According to DFT (r2SCAN), GaO4ScZn [#160] (+0.75% biaxial strain in the (0001) plane) (remark: without LO-TO splitting) has a highest-frequency Γ mode without LO–TO splitting of 665 cm⁻¹.
According to DFT (r2SCAN), Ba2CaAl2As4 [C2/m] has a transverse sound velocity vt of the polycrystalline aggregate of 2.457 km s⁻¹ and a Debye temperature from elastic wave velocities of 270.2 K.